## clean Cu(111), tricarbonyl(trimethylenemethane)ruthenium adsorbed on a full inhibitor layer of imidazole (bound by imidazole → C3H3N2* + ½ H2; 6.1 per nm²), 1.48 nm² cell
rev-vdW-DF2//r²SCAN+rVV10 results
remark: not checked against measurements
molecular adsorption energy (negative if bound): -0.39 eV

## bare amorphous HfO2, HfCl4 adsorbed on a full inhibitor layer of aniline (bound by aniline → C6H6N* + H*; 1.7 per nm²), less one molecule per cell,, 1.19 nm² cell
optB88-vdW//r²SCAN+rVV10 results
remark: not checked against measurements; one patch of a glass that a learned potential made; the reference layer relaxed to a lower form
molecular adsorption energy (negative if bound): -2.81 eV

## clean W(110), reaction Hf(NMe2)4 → C8H23HfN4* + H* (by C-H scission; Hf(NMe2)4 = tetrakis(dimethylamido)hafnium) at a full inhibitor layer of (dimethylamino)dimethyl(octyl)silane (bound by SiMe2(nOct)(NMe2) → SiC11H26N* + CH3*; 1.3 per nm²), 1.48 nm² cell, gas at 10 Pa
transition-state theory on r²SCAN+rVV10 results
remark: not checked against measurements; assumes that the H is carried off; with estimated vibrations
base-10 logarithm of the per-site net rate in s⁻¹ at 150 °C, assuming no competing reactions: -8.3
base-10 logarithm of the per-site net rate in s⁻¹ at 250 °C, assuming no competing reactions: -8.0
base-10 logarithm of the per-site net rate in s⁻¹ at 350 °C, assuming no competing reactions: -7.8

## clean TiN(100) surface, reaction SiH3(NSi2H6) → SiH2(NSi2H6)* + H* at a full inhibitor layer of aniline (bound by aniline → C6H6N* + ½ H2; 4.5 per nm²), 1.78 nm² cell
r²SCAN+rVV10 results
QTAIM charge of the reacting Si atom at the transition state: 3.06 e
QTAIM charge of the reacting H atom at the transition state: -0.44 e

## amorphous SiO2 with 4.1 OH per nm², carrying the product of O-H* + CoCp2 → O-Co(C5H5)* + CpH, reaction Co(C5H5)* + H2 → CoH* + CpH, 1.45 nm² cell
rev-vdW-DF2//r²SCAN+rVV10 results
remark: not checked against measurements; one patch of a glass that a learned potential made; the precursor's own reaction is doubtful; the slab has a lower form
energy change of reaction from isolated reactants to adsorbed products: -0.28 eV
reaction energy from the separated reactants to the separated products: 2.17 eV
reaction energy for desorption of the gaseous product: 2.45 eV

## Ru(0001) + (2×2)-O_hcp at θ = 1/4, reaction HfCl4 → HfCl3* + Cl* at a full inhibitor layer of aniline (bound by aniline → C6H6N* + ½ H2; 4.0 per nm²), 1.76 nm² cell, gas at 10 Pa
transition-state theory on optB88-vdW//r²SCAN+rVV10 results
remark: not checked against measurements; an inhibitor lifts off the surface, over an unknown barrier; from a constrained structure, not a true saddle; includes a rearrangement of the surface; the inhibitors move aside, over an unknown barrier; the top may be a constrained point on the way into the layer; with estimated vibrations
Arrhenius parameter Ea for the rate constant from the adsorbed state at 250 °C: 1.03 eV
common logarithm of the forward reaction rate coefficient (per second, from the adsorbed state) at 250 °C: 2.8
log₁₀ of the forward reaction rate per surface site (s⁻¹) at 250 °C, back reaction ignored: -5.8